Simulation summary

formula  space group  case  theory  remark  work function [eV]
Mg3HfNi4(110)  P4/mmm, #123  8.7 Å film  DFT (r2SCAN)  -  3.97
HfCuGe2(100)  P4/nmm, #129  7.5 Å film  DFT (LDA)  -  4.63
LaPtGa2Al  Imm2  (100) surface, 17.0 Å film  BEEF-vdW  -  4.19
Y4N3(100)  I4/mmm, #139  12.2 Å film  DFT-PBEsol  -  2.36
Ta4Rh5In(110)  P4/mmm, #123  4.1 Å film  hybrid DFT (HSE06)  -  4.26
ScRh4Ga3  R-3m  (10-10) surface, 5.0 Å film  HSEsol  -  4.35
RuN2  Pnnm  (100) surface, 10.2 Å film  DFT-PBEsol  -  4.56
Pb4SnSeTe4(11-20)  R-3m, #166  6.7 Å film  optB88-vdW  -  4.22
Sc2RhGeSi  C2/m  (010) surface, 8.0 Å film  hybrid DFT (HSE06)  -  4.14
ordered GeS1.5Te0.25Se0.25  -  2D form  TASK  doubtful  5.17
Ti3Sb(101)  I4/mcm, #140  11.6 Å film  DFT (r2SCAN)  -  3.66
Mg8Rh2Au(001)  C2/m, #12  12.4 Å film  DFT-PBEsol  -  3.08
LaAu2(110)  Imma, #74  3.9 Å film  DFT (r2SCAN)  -  3.26
IrRhZn4Si2(11-20)  P-6m2, #187  8.1 Å film  HISS  doubtful: the cells may differ in a second way, such as a distortion that only some of them made, so their differences needn't come from the stated change  4.99
CoPt3Ni2(100)  C2/m, #12  12.9 Å film  optB86b-vdW  -  5.45
NiSi2P3(100)  Imm2, #44  7.0 Å film  WC  doubtful  5.25